The initial uptake of (1-ethyl-1,4-cyclohexadiene)(ethylbenzene)ruthenium with no inhibitor on bare Ru(0001) versus α-cristobalite SiO2(101) with 4.9 single silanols per nm² (precursor supplied at 10 Pa) was studied in transition-state theory on r²SCAN+rVV10 (no better than guessing on published processes) (remark: this method missed its lab check on sticking probabilities; first steps on ideal surfaces, not a film's selectivity; the limits are for a further step that takes 1 s or no time; this approach missed its lab check on selectivity; uptake on Ru(0001) may be too high; uptake on hydroxylated cristobalite is rough), where its lower limit of log10 of the uptake rate on Ru(0001) over that on hydroxylated cristobalite (150 °C) equals 7.5, its lower limit of log10 of the uptake rate on Ru(0001) over that on hydroxylated cristobalite (250 °C) equals 7.3, its lower limit of log10 of the uptake rate on Ru(0001) over that on hydroxylated cristobalite (350 °C) equals 7.1, its upper limit of log10 of the uptake rate on Ru(0001) over that on hydroxylated cristobalite (150 °C) equals 14.1, its upper limit of log10 of the uptake rate on Ru(0001) over that on hydroxylated cristobalite (250 °C) equals 14.9 and its upper limit of log10 of the uptake rate on Ru(0001) over that on hydroxylated cristobalite (350 °C) equals 13.4.